Within r2SCAN shifted to the HSE06 gap, Na$_{6}$AlF$_{12}$ (R-3) is found to have a photon energy hν at the 1 per micron onset of direct absorption of 3.56 eV, a theoretical blueshift of the absorption onset from the bandgap of 0.60 eV, a photon energy hν at the 10 per micron onset of direct absorption of 4.15 eV, an optical absorption coefficient for vertical transitions at a wavelength of 589 nm of 0.00 per μm and a photovoltaic efficiency limit of a 0.5 μm film from direct optical transitions of 1.5 %.